Calculations on monoclinic Al(H2PO2)3 (C2/c, #15) with r²SCAN yield a me* of 0.99 m_e.
With r2SCAN+SOC, we obtain for monoclinic SrMgSi2O6 (C2/c, #15) a spin splitting ΔEVB of 0.00 meV, a valence-band spin-splitting constant of 0.00 eV Å, a conduction-band spin splitting of 0.00 meV and a CB spin-splitting coefficient α of 0.00 eV Å.
With r²SCAN, we obtain for YAgMgF6 (P42nm) a mean atomic volume of 14.6 Å^3/atom.
With r²SCAN, we obtain for monoclinic Na2HoSbS4 (P2/m, #10) an electron effective mass along b of 0.22 m_e, an electron effective mass in a direction tilted 2 degrees from the a axis of 0.49 m_e and a me* (2° from c*) of 1.9 m_e.